Computed values

We ran mBEEF on YCo2SiSb (space group I4mm) and found that its density of states within about 0.2 eV of the Fermi level is 0.459 states/eV per atom, its spin polarisation near the Fermi level is 8.79 % and its largest spin moment on one atom is 0.792 μB. We ran HSE on ZnGa2SnN4 (space group I-4) and found that its energy of formation is -0.25 eV/atom. We ran r²SCAN on β-molybdenum monoboride ((001) in-plane biaxial strain of -0.8%) and found that its density of states within about 0.2 eV of the Fermi level is 0.410 states/eV per atom, its mean Fermi velocity is 6.250 10⁵ m/s, its energy relative to the unstrained cell is 2.604 meV/atom and its mean in-plane stress, positive in tension is -5.119 GPa. When MgSc3Ru2 (space group P4/mmm) is calculated with HISS+SOC, the density of states within about 0.2 eV of the Fermi level is 0.583 states/eV per atom. We ran WC on RuAu (space group P4/nmm) (at the lattice parameters of NiAu) and found that its density of states within about 0.2 eV of the Fermi level is 0.907 states/eV per atom and its mean Fermi velocity is 3.728 10⁵ m/s. When Cu3VS3Se (space group R3m) is calculated with vdW-DF3-opt1, the volume is 19.2 Å³/atom. We ran HSEsol on tellurium disulfide (space group R-3m) (+3.6% uniaxial deformation along [11-20], cell otherwise fixed) and found that its computed smallest direct gap is 0.978 eV. When In3BN4 (space group P-43m) is calculated with DFT-LDA (remark: without LO-TO splitting), the top optical phonon is 697 cm-1. When chalcopyrite ZnGeP2 (space group I-42d) (-0.5% biaxial strain in the (110) plane) is calculated with GGA-PBEsol, the lowest optical phonon at the zone centre (negative if imaginary) is 92.28 cm⁻¹. When CuHg2GaSe4 (space group I-42m) is calculated with HISS+SOC, the computed smallest direct gap is 0.894 eV and the hole mass (harmonic mean over directions) is 0.171 m_e. When NaIrS2 (space group R3m) is calculated with BLYP, the energy of formation is -0.74 eV/atom. We ran HSEsol on FrCs3Br4 (space group Cmmm) and found that its computed band gap is 5.29 eV. We ran r²SCAN on In5AsSb4 (space group R3m) and found that its density is 5.571 g/cm³, its mean distance to the nearest neighbour is 2.778 Å, its lattice constant a is 4.577 Å, its lattice constant c is 56.01 Å and its mean distance from the In site to its 4 nearest neighbours is 2.803 Å. When 4H-metallic silver ((0001) in-plane biaxial strain of +2%) is calculated with EAM (force field) (remark: without LO-TO splitting), the top optical phonon is 172 cm-1. We ran HSE on In4BPAs4 (space group Imm2) and found that its energy of formation is -0.08 eV/atom. When BaCu2HfS4 (space group I222) (-2.4% strain applied along the [100] axis) is calculated with r²SCAN (remark: without LO-TO splitting), the top optical phonon is 374 cm-1. We ran PET-OMAD-S (machine-learned potential) on Ti2GaSb3 (space group P-4m2) and found that its bulk modulus is 97 GPa. We ran PET-OMat-S (machine-learned potential) on Sc3Cu2Sn3 (space group P-62m) (remark: without LO-TO splitting) and found that its top optical phonon is 209 cm-1. We ran HISS on trinickel silicide (space group Fm-3m) and found that its lowest optical phonon at the zone centre (negative if imaginary) is 207.1 cm⁻¹. When NbRuMo4 (space group Cmm2) is calculated with PET-OMAD-S (machine-learned potential) (remark: without LO-TO splitting), the top optical phonon is 249 cm-1. We ran HISS on BiTeS2 (space group C2) and found that its computed band gap is 1.25 eV. We ran GGA-PBEsol on TlGeI3 (space group R-3) and found that its lowest optical phonon at the zone centre (negative if imaginary) is 23.88 cm⁻¹, its mean electronic relative permittivity is 7.154 and its long-wavelength refractive index (mean over directions) is 2.675. When ZrAlN2 (space group I41/amd) is calculated with PET-OMat-S (machine-learned potential), the energy of formation is -1.29 eV/atom. When NaLaVO4 (space group P4/nmm) (-1.5% strain applied along the [001] axis) is calculated with TM (remark: not the ground state), the largest spin moment on one atom is 0.924 μB.